DFT results

| compound | space group | system | method | remark | result |
|---|---|---|---|---|---|
| Li4SO3H4 | Pm | - | GGA-PBEsol | - | orientationally averaged effective hole mass (harmonic average) 1.136 m0; largest normal-mode wavenumber at the simulation cell's Brillouin-zone center 3589 cm⁻¹ |
| HfRh2Fe | P4/mmm | - | GGA-PBEsol | not the ground state | formation energy -0.52 eV atom⁻¹ |
| CdZn2S3 | I-4m2 | +3% biaxial strain in the (001) plane | Stillinger-Weber (force field) | - | ΔE vs. the undeformed cell 14.54 meV atom⁻¹; mean biaxial stress (tension positive) 3.558 GPa |
| LaNiBi | F-43m | - | r2SCAN meta-GGA | - | formation energy -0.76 eV atom⁻¹ |
| Cu4HgO5 | I4/m | - | MACE-MPA-0 (machine-learned potential) | - | wavenumber of the lowest-lying optical phonon at the Brillouin zone centre (negative if imaginary) -117.0 cm⁻¹ |
| Ruddlesden-Popper Rb3Cd2Cl7 | - | - | r2SCAN meta-GGA | - | formation energy -1.84 eV atom⁻¹ |
| TaRhCoZn | I-4m2 | at p = 10 GPa | GGA-PBEsol | - | atomic volume 12.9 Å³ per atom |
| TiCu | P21/m | in the unit cell of TiPt | PBEsol+DMFT | - | largest lasting magnetic moment of any d shell in the paramagnetic regime 0.413 Bohr magnetons; max. instantaneous d moment 1.724 Bohr magnetons; quasiparticle mass enhancement 1/Z 1.358 |
| BaB2GeO6 | R-3 | -1.5% strain applied along the [0001] axis | MACE-MPA-0 (machine-learned potential) | - | atomic volume 12.0 Å³ per atom |
| Cd7S3SeTe3 | R3m | - | DFT-LDA | - | theoretical energy band gap 0.00 eV |
| AlHCl | I4/mmm | - | HSE06+BSE | - | binding energy Eb of the lowest-energy direct exciton 0.734 eV; photon energy of the first optically allowed exciton resonance 2.656 eV |
| CaMgZnAl | F-43m | at p = 1.5 GPa | OFR2 | - | atomic volume 20.0 Å³ per atom |
| MgZn2Al3 | P2/m | - | vdW-DF2 | - | atomic volume 18.1 Å³ per atom |
| Sn5Ge4Si | Imm2 | - | GFN1-xTB (tight binding) | - | wavenumber of the lowest-lying optical phonon at the Brillouin zone centre (negative if imaginary) 16.88 cm⁻¹ |
| Rb2SiH6 | Fm-3m | - | AM05 | - | wavenumber of the lowest-lying optical phonon at the Brillouin zone centre (negative if imaginary) 80.57 cm⁻¹ |
| In2AsPSe8 | P1 | - | PET-MAD-S 1.6+D3(BJ) (machine-learned potential) | without LO-TO splitting | highest Γ-point phonon frequency 421 cm⁻¹ |